Calculated properties

Calculations on Mn3(P2O7)2 (P-1) with r2SCAN+U yield a calculated band gap E_g of 0.08 eV.